{"compound": "a-HfO₂ functionalized with OH at 6.7 groups/nm²", "system": "F atom (bonded to N; one of 3 alike) of intact adsorbed NF3, coverage 0.84 per nm²", "method": "r2SCAN+rVV10", "remark": "one small patch, and a learned potential made the glass", "bond length F-N [Å]": 1.37, "height above the adsorbate-free surface's top heavy atom [Å]": -0.1}
{"compound": "α-cristobalite SiO2(101) with 4.9 single silanols per nm²", "system": "etch step (*O)3Si(OCH3) + HF(g) → (*O)3SiF + CH3OH(g) (HF replacing OCH3), 1.63 nm² cell", "method": "HSE06-D3(BJ)//r2SCAN+rVV10 with a CCSD(T) cluster correction", "remark": "not checked against measurements", "adsorption energy before reaction (negative if bound) [eV]": -0.66, "reaction energy (from the separated reactants to the separated products) [eV]": -0.25, "reaction energy (from the separated reactants to the adsorbed products, before desorption) [eV]": -0.86, "desorption energy of the gaseous product [eV]": 0.61}
{"compound": "CF3 adsorbed on Si(100)-(2×1), with one OH and one H on each dimer, and every OH on the same side of the row", "system": "coverage 0.85 per nm², reacted: split into CF2 (on Si) and F (on Si), 1 C-F bond opened", "method": "rev-vdW-DF2//r2SCAN+rVV10", "remark": "not checked against measurements; other products may be lower", "reactive adsorption energy from the gas (negative if exothermic) [eV]": -2.21}
{"compound": "Pt₇Cu", "space_group": "Fm3̄m, #225", "system": "(111) top surface, current in that plane and perpendicular to [10-1], single crystal with fully diffuse surfaces", "method": "r2SCAN + a Boltzmann size-effect model", "remark": "not checked against measurements; its bulk resistivity comes from a calculation that missed its lab check", "square-wire resistivity at 295 K (5 nm wide) [μΩ cm]": 20.7, "square-wire resistivity at 295 K (10 nm wide) [μΩ cm]": 15.1, "square-wire resistivity at 295 K (20 nm wide) [μΩ cm]": 12.3}
{"compound": "amorphous InGaZnO4 (cooled at 3 K/ps)", "system": "In atom (bonded to 6 O; 2.96 Å from the defect) at interstitial H (charge -1; as a hydroxyl; nearest metals Ga at 2.3 Å, Zn at 2.5 Å, Zn at 2.6 Å, In at 3.0 Å and Zn at 3.1 Å)", "method": "HSE06 on r2SCAN geometries", "remark": "such values missed their lab check, which had only other elements; a learned potential made the glass; it may ionize in a larger cell; metals trap two of the electrons, and in HSE06 such forms are almost never as stable as charge +1", "quadrupole coupling C_Q of ¹¹⁵In [MHz]": -260}
{"compound": "Mo(PF₃)₆(g) + 18 CH₃CH₂OH(g) → Mo(s) + 18 CH₃CHO(g) + 6 PH₃(g) + 18 HF(g)", "method": "ωB97M(2) with measured sublimation enthalpies", "remark": "the same calculation in ωB97M-V missed its lab check", "reaction enthalpy at 298 K [eV]": 24.85}
{"compound": "gas-phase reaction SnCl3(NC4H8) → SnCl3 + NC4H8", "system": "NC4H8: pyrrolidino", "method": "PBE0-D3(BJ)", "Sn-N distance to the leaving ligand in the reactant [Å]": 1.992, "total Wiberg-Mayer bond order to the leaving ligand": 0.83, "relaxed force constant of the bond that breaks [N/m]": 277, "Bader charge on the leaving ligand in the reactant [e]": -0.42, "electronic dissociation energy to unrelaxed fragments [kJ/mol]": 256}
{"compound": "bare W(110)", "system": "reaction MoO2Cl2 → MoO2Cl* + Cl* at a full inhibitor layer of butylphosphonic acid (bound by BuPO3H2 → PC4H10O3* + ½ H2; 5.4 per nm²), 1.48 nm² cell", "method": "r2SCAN+rVV10", "remark": "not checked against measurements; a product has no bond to the surface, and might desorb; includes a rearrangement of the surface; the inhibitors move aside, over an unknown barrier", "reaction energy (from the separated reactants to the adsorbed products) [eV]": -0.77}
{"compound": "the aqueous equilibrium [Ru(H2O)6]³⁺ + C7H4O3²⁻ ⇌ [Ru(C7H4O3)(H2O)4]⁺ + 2 H2O", "system": "ligand, in any protonation state: salicylate", "method": "PBE0-D3(BJ)/SMD//B3LYP-D4 with no outer waters", "remark": "the same calculation in ωB97M-V/SMD missed its lab check; the method's mean absolute error on like measurements is 8.8 log units", "log10 of the binding constant at 25 °C": 40.3}
{"compound": "4H-SiC", "space_group": "P63mc", "system": "P on C's site, 4H polytype, quasi-cubic (k) C site, charge +1, no free-carrier scattering, 1e20 defects/cm³", "method": "r2SCAN + T-matrix and Boltzmann transport", "remark": "this method missed its lab check on dopants that give free carriers; the defect's scattering is probably a little low", "lattice thermal conductivity at 300 K (perpendicular to c) [W/(m K)]": 304, "lattice thermal conductivity at 300 K (along c) [W/(m K)]": 266}
{"compound": "an adlayer of atomic Cl on Ru(0001)", "system": "1.02 nm² cell", "method": "rev-vdW-DF2", "remark": "a forced packing, past saturation", "mean formation energy per adsorbate (12.8 per nm², against Cl2(g)) [eV]": -1.50}
{"compound": "monoclinic ZrO₂", "system": "complex formed by a carbon-on-oxygen substitution and a silicon-on-zirconium substitution (C_O–Si_Zr), charge +4, at a 3-fold site of O, C1 symmetry, local vibrational mode: the highest of 3, mainly a stretch of O-C", "method": "r²SCAN", "share of the mode's kinetic energy (on the defect's C)": 0.63, "share of the mode's kinetic energy (on an O 1.26 Å from the defect's C)": 0.36}